Formula; Symmetry; System; Method; Remark; Result
YGaN₂; P4̄m2, tetragonal; (110) plane strained biaxially by +1.5%; PET-MAD-S 1.6 (machine-learned potential); -; "energy relative to the unstrained structure 2.786 meV atom⁻¹; direction-averaged in-plane stress σip (positive for tension) 1.943 GPa"
GaBAs₂; P4̄m2, tetragonal; (001) plane strained biaxially by -1%; MS2; -; "energy relative to the unstrained structure 2.481 meV atom⁻¹; direction-averaged in-plane stress σip (positive for tension) -2.210 GPa"
Ge3Si; P-4m2; +3% uniaxial strain along [001]; PBE; -; "energy relative to the unstrained structure 6.280 meV atom⁻¹; uniaxial tensile stress (negative in compression) 2.957 GPa"
B₂NP; Cm, monoclinic; -0.75% uniaxial strain parallel to [010]; GFN1-xTB (tight binding); -; "energy relative to the unstrained structure 0.858 meV atom⁻¹; uniaxial tensile stress (negative in compression) -3.617 GPa"
β-cristobalite SiO₂; I4̄2d, tetragonal; biaxially strained by +3% in the (001) plane, cell otherwise fixed; BKS (force field); doubtful; "energy relative to the unstrained structure 32.76 meV atom⁻¹; direction-averaged in-plane stress σip (positive for tension) 9.762 GPa"
SrMg₂N₂; P3̄m1, trigonal; +1.6% uniaxial strain parallel to [112̄0]; PET-MAD-S 1.6 (machine-learned potential); -; "energy relative to the unstrained structure 1.812 meV atom⁻¹; uniaxial tensile stress (negative in compression) 2.537 GPa"
antifluorite Rb₂Se; -; (001) plane strained biaxially by -1.5%; r2SCAN; -; "energy relative to the unstrained structure 1.772 meV atom⁻¹; direction-averaged in-plane stress σip (positive for tension) -0.425 GPa"
AgCd; Pm3̄m, cubic; +2.4% uniaxial strain parallel to [111]; PET-OMAD-S (machine-learned potential); -; "energy relative to the unstrained structure 3.850 meV atom⁻¹; uniaxial tensile stress (negative in compression) 2.706 GPa"